Calculated properties

crystal & functional & remark & result \\
\hline
chromium(110)/Sr-terminated strontium zirconate (010) & r²SCAN+rVV10 & this method failed a lab check: a work of adhesion's change between two substrates & work of separation 1.13 J/m²; work of adhesion (at most twice the metal's surface energy) 1.13 J/m²; contact angle 130 degrees \\
barium bromide (100) [Pnma] on a Ba$_{3}$W$_{2}$O$_{9}$(01-12) [R-3c] substrate & r²SCAN+rVV10 with HSE06 band edges & - & valence offset (film less substrate) 0.25 eV; conduction offset (film less substrate) 0.52 eV \\
barium selenide (100) [Fm-3m] on an indium antimonide (100) [F-43m] substrate & r²SCAN+rVV10 with HSE06 band edges & - & valence offset (film less substrate) -1.71 eV; conduction offset (film less substrate) 0.87 eV \\
a-TiZrO$_{4}$ on silicon & r2SCAN meta-GGA & a learned potential made the glass; this method failed its lab check & insulator density 4.289 g/cm³; insulator's optical permittivity 4.565 \\